First-principles data

When the (110) surface plane of bcc molybdenum (slab thickness = 15.7 Å) is calculated with DFT (PBEsol), the density of states within about 0.2 eV of the Fermi energy is 0.791 states/eV per atom.
We ran DFT (PBEsol) on the (010) surface plane of Ti2IrCo2Al (Amm2, #38) (slab thickness = 7.5 Å) and found that its density of states within about 0.2 eV of the Fermi energy is 0.823 states/eV per atom.
When a (111)-oriented slab of cerium trialuminide (≈10 Å thick, Ce → La substitution at the outermost Ce sites) is calculated with DFT (r2SCAN), the density of states within about 0.2 eV of the Fermi energy is 0.896 states/eV per atom.
When a free-standing 2D crystal of tantalum(IV) selenide (P6_3/mmc, #194) (N = 2 layers) is calculated with DFT (LDA), the density of states within about 0.2 eV of the Fermi energy is 0.787 states/eV per atom.
We ran DFT (PBEsol) on a (10-10)-oriented slab of metallic silver (≈7 Å thick, Ag → Al substitution at the outermost Ag sites) (remark: doubtful) and found that its density of states within about 0.2 eV of the Fermi energy is 0.328 states/eV per atom.
We ran DFT (PBEsol) on the (010) surface plane of TaNbAsP (Imm2, #44) (slab thickness = 3.4 Å) and found that its density of states within about 0.2 eV of the Fermi energy is 0.644 states/eV per atom.
We ran DFT (PBE) on the (100) surface plane of RuCoSi2 (P2_1, #4) (slab thickness = 4.6 Å) and found that its density of states within about 0.2 eV of the Fermi energy is 0.940 states/eV per atom, its spin polarization P close to the Fermi level is -18.62 % and its maximum local spin moment is 0.229 Bohr magnetons.
When a (11-20)-oriented slab of hafnium diboride (≈8 Å thick, Hf → Lu substitution at the outermost Hf sites) is calculated with DFT (PBEsol), the density of states within about 0.2 eV of the Fermi energy is 0.337 states/eV per atom.
When the (11-20) surface plane of Li5TlIn (R3m, #160) (slab thickness = 6.8 Å) is calculated with DFT (LDA) (remark: doubtful), the density of states within about 0.2 eV of the Fermi energy is 0.507 states/eV per atom.
We ran revPBE on the (0001) surface plane of Mn3Pt (P6_3/mmc, #194) (slab thickness = 6.0 Å) (remark: doubtful) and found that its density of states within about 0.2 eV of the Fermi energy is 1.447 states/eV per atom.
We ran PBE+D4 on gray antimony (Sb) (remark: doubtful) and found that its density of states within about 0.2 eV of the Fermi energy is 0.072 states/eV per atom.
When the (010) surface plane of IrNiGeSi (Pmc2_1, #26) (slab thickness = 17.8 Å) is calculated with DFT (r2SCAN) (remark: doubtful), the density of states within about 0.2 eV of the Fermi energy is 0.291 states/eV per atom.
We ran DFT (PBE) on the (100) surface of RhCuAl4 (I422) (6.0 Å film) (remark: doubtful) and found that its density of states within about 0.2 eV of the Fermi energy is 0.403 states/eV per atom.
We ran rev-vdW-DF2 on Fe2SSe (P4mm, #99) and found that its density of states within about 0.2 eV of the Fermi energy is 0.630 states/eV per atom and its mean Fermi velocity ⟨vF⟩ is 2.725 10⁵ m/s.
We ran DFT (PBEsol) on a (001)-oriented slab of hafnium disilicide (≈9 Å thick, Hf → Zr substitution at the outermost Hf sites) and found that its density of states within about 0.2 eV of the Fermi energy is 0.349 states/eV per atom.
We ran DFT (PBE) on the (111) surface plane of pyrite-type palladium diselenide (slab thickness = 7.2 Å) and found that its density of states within about 0.2 eV of the Fermi energy is 0.676 states/eV per atom.